{"formula": "a-Si3N4 with 4.3 NH2/nm² and 4.3 NH/nm²", "case": "reaction [C2H3O2]* + Hf(NEtMe)4 → NEtMe* + [C2H3O2]Hf(NEtMe)3 (Hf(NEtMe)4 = tetrakis(ethylmethylamido)hafnium) at a full inhibitor layer of acetic acid (bound by AcOH + NH2* → C2H3O2* + NH3; 4.3 per nm²), less one molecule per cell,, 1.16 nm² periodic slab model", "xc": "HSE06-D3(BJ)//r2SCAN+rVV10", "remark": "not checked against measurements; from a constrained structure, not a true saddle; its edge-sharing tetrahedra may be unusually reactive; one patch of a glass that a learned potential made; the slab has a lower form", "apparent barrier (transition state vs. separated reactants) [eV]": 1.10}
{"formula": "a-Al2O3 with an OH site density of 7.2 sites/nm²", "case": "reaction MoCl5 → MoCl4* + Cl* at a full inhibitor layer of 1-octanethiol (bound by OctSH + OH* → C8H17S* + H2O; 4.5 per nm²), less one molecule per cell,, 1.11 nm² periodic slab model", "xc": "optB88-vdW//r2SCAN+rVV10", "remark": "not checked against measurements; from a constrained structure, not a true saddle; one patch of a glass that a learned potential made; the slab has a lower form", "apparent barrier (transition state vs. separated reactants) [eV]": 0.13, "reaction barrier from the adsorbed state [eV]": 1.45, "ΔE_TS = E_TS(with inhibitor) − E_TS(without inhibitor), best site on each surface [eV]": 1.71}
{"formula": "bare Ru(0001)", "case": "reaction Hf(NMe2)4 → Hf(NMe2)3* + NMe2* (Hf(NMe2)4 = tetrakis(dimethylamido)hafnium) at a full inhibitor layer of butanal (bound by butanal → C4H7O* + ½ H2; 3.8 per nm²), less one molecule per cell,, 1.57 nm² cell", "xc": "r2SCAN+rVV10", "remark": "not checked against measurements; a higher saddle may lie on the way; the inhibitors move aside, over an unknown barrier", "apparent barrier (transition state vs. separated reactants) [eV]": -0.86, "reaction barrier from the adsorbed state [eV]": 0.29, "ΔE_TS = E_TS(with inhibitor) − E_TS(without inhibitor), best site on each surface [eV]": 2.33}
{"formula": "a-TiO2 with an OH site density of 4.1 sites/nm²", "case": "reaction O-H* + MoO2Cl2 → O-MoO2Cl* + HCl at a full inhibitor layer of trimethoxy(propyl)silane (bound by Si(nPr)(OMe)3 + H* → SiC5H13O2* + CH4O; 2.0 per nm²), 1.46 nm² periodic slab model", "xc": "ωB97M-V//r2SCAN+rVV10", "remark": "not checked against measurements; from a constrained structure, not a true saddle; one patch of a glass that a learned potential made; the products lie above the transition state", "apparent barrier (transition state vs. separated reactants) [eV]": -0.56, "ΔE_TS = E_TS(with inhibitor) − E_TS(without inhibitor), best site on each surface [eV]": 0.22}
{"formula": "pristine Cu(111)", "case": "reaction [C2H2N3]* + HfCp(NMe2)3 → NMe2* + [C2H2N3]Hf(C5H5)(NMe2)2* (HfCp(NMe2)3 = (cyclopentadienyl)tris(dimethylamido)hafnium) at a full inhibitor layer of 1,2,4-triazole (bound by triazole → C2H2N3* + ½ H2; 5.4 per nm²), 1.48 nm² periodic slab model", "xc": "r2SCAN+rVV10", "remark": "not checked against measurements; a structure isn't fully relaxed; from a constrained structure, not a true saddle", "apparent barrier (transition state vs. separated reactants) [eV]": 1.86, "reaction barrier from the adsorbed state [eV]": 3.18}
{"formula": "pristine Mo(110)", "case": "reaction Mo(CO)6 → Mo(CO)5* + CO* at a full inhibitor layer of isopropanol (bound by iPrOH → C3H7O* + ½ H2; 3.9 per nm²), less one molecule per cell,, 1.54 nm² periodic slab model", "xc": "r2SCAN+rVV10", "remark": "not checked against measurements; from a constrained structure, not a true saddle; the inhibitors move aside, over an unknown barrier", "apparent barrier (transition state vs. separated reactants) [eV]": -4.84, "ΔE_TS = E_TS(with inhibitor) − E_TS(without inhibitor), best site on each surface [eV]": 0.47}
{"formula": "bare W(110)", "case": "reaction Mo(NtBu)2(NMe2)2 → Mo(NtBu)2(NMe2)* + NMe2* (Mo(NtBu)2(NMe2)2 = bis(tert-butylimido)bis(dimethylamido)molybdenum) at a full inhibitor layer of acetylacetone (enol) (bound by Hacac → C5H7O2* + ½ H2; 2.7 per nm²), 1.48 nm² cell", "xc": "rev-vdW-DF2//r2SCAN+rVV10", "remark": "not checked against measurements; from a constrained structure, not a true saddle", "apparent barrier (transition state vs. separated reactants) [eV]": 3.62, "reaction barrier from the adsorbed state [eV]": 4.35, "ΔE_TS = E_TS(with inhibitor) − E_TS(without inhibitor), best site on each surface [eV]": 8.37}
{"formula": "OSG (SiCOH) with one methyl group per Si atom (modeled as Si22C22O33H66)", "case": "reaction Si-CH3 + H2O → Si-OH + CH4 of one molecule with one Si-CH3 bond, at one 1.83 Å Si–C linkage selected for a low-energy final state, target Si bonded to 3 O and 1 C, leaving C to 3 H and 1 Si, with Si–C–X angles of 108°, 111° and 113°", "xc": "PBE0-D3(BJ) on r2SCAN+rVV10 geometries", "remark": "barely checked against measurements; the glass is a bond-switching model; probably about 0.2 eV too low, to judge by coupled cluster on molecules", "reaction barrier measured from the free molecule and the empty glass [eV]": 2.06, "activation energy relative to the molecule's lowest-energy state next to the bond [eV]": 2.10}
{"formula": "bare TiN(100)", "case": "reaction MoF6 → MoF5* + F* at a full inhibitor layer of aniline (bound by aniline → C6H6N* + ½ H2; 4.5 per nm²), 1.78 nm² cell", "xc": "optB88-vdW//r2SCAN+rVV10", "remark": "not checked against measurements; the top may be a constrained point on the way into the layer", "apparent barrier (transition state vs. separated reactants) [eV]": 0.39, "ΔE_TS = E_TS(with inhibitor) − E_TS(without inhibitor), best site on each surface [eV]": 4.35}
{"formula": "amorphous SiO2 with 4.1 OH per nm²", "case": "reaction [C2H2N3]* + Ru(EtCp)2 → EtCp* + [C2H2N3]Ru(EtCp) (Ru(EtCp)2 = bis(ethylcyclopentadienyl)ruthenium) at a full inhibitor layer of 1,2,4-triazole (bound by triazole + OH* → C2H2N3* + H2O; 3.4 per nm²), 1.45 nm² cell", "xc": "ωB97M-V//r2SCAN+rVV10", "remark": "not checked against measurements; a higher saddle may lie on the way; from a constrained structure, not a true saddle; one patch of a glass that a learned potential made; the slab has a lower form", "apparent barrier (transition state vs. separated reactants) [eV]": 2.44, "reaction barrier from the adsorbed state [eV]": 3.34}
{"formula": "pristine Pt(111)", "case": "reaction MoCl5 → MoCl4* + Cl* at a full inhibitor layer of acetylacetone (enol) (bound by Hacac → C5H7O2* + ½ H2; 2.4 per nm²), less one molecule per cell,, 1.67 nm² periodic slab model", "xc": "optB88-vdW//r2SCAN+rVV10", "remark": "not checked against measurements", "apparent barrier (transition state vs. separated reactants) [eV]": -2.09, "ΔE_TS = E_TS(with inhibitor) − E_TS(without inhibitor), best site on each surface [eV]": 0.25, "energy of the adsorbed products relative to the separated reactants [eV]": -2.33}
{"formula": "a-HfO2 with an OH site density of 6.7 sites/nm²", "case": "reaction O-H* + Hf(MeCp)2Me2 → O-Hf(MeCp)2Me* + CH4 (Hf(MeCp)2Me2 = dimethylbis(methylcyclopentadienyl)hafnium) at a full inhibitor layer of (dimethylamino)trimethylsilane (bound by SiMe3(NMe2) + H* → SiC3H9* + C2H7N; 2.5 per nm²), less one molecule per cell,, 1.19 nm² periodic slab model", "xc": "r2SCAN+rVV10", "remark": "not checked against measurements; one patch of a glass that a learned potential made", "apparent barrier (transition state vs. separated reactants) [eV]": 0.36, "reaction barrier from the adsorbed state [eV]": 1.42, "ΔE_TS = E_TS(with inhibitor) − E_TS(without inhibitor), best site on each surface [eV]": 0.88}
{"formula": "amorphous Si4O5N2", "case": "reaction Si-O + HF → Si-F + H-O of one molecule with one Si-O bond, at one 1.61 Å bond picked as typical, with the attacked Si bonded to 2 O and 2 N, and the leaving O to 2 Si at an angle of 167° to the bond", "xc": "r2SCAN+rVV10", "remark": "barely checked against measurements; a learned potential made the glass; other bonds change too; probably about 0.2 eV too low, to judge by coupled cluster on molecules; a higher saddle may lie on the way", "reaction barrier measured from the free molecule and the empty glass [eV]": 1.02, "activation energy relative to the molecule's lowest-energy state next to the bond [eV]": 1.47}
{"formula": "Al2SiO5 (amorphous)", "case": "reaction Si-O + NH3 → Si-NH2 + H-O of one molecule with one Si-O bond, at one 1.61 Å bond of the attacked SiO4 unit, selected for low transition-state energy, the leaving O bridging 1 Si and 1 Al at an angle of 122°", "xc": "PBE0-D3(BJ) on r2SCAN+rVV10 geometries", "remark": "barely checked against measurements; a learned potential made the glass; other bonds change too; probably about 0.2 eV too low, to judge by coupled cluster on molecules; the search is unsure in glasses with a metal; the attacked bond doesn't fully break", "reaction barrier measured from the free molecule and the empty glass [eV]": 0.50}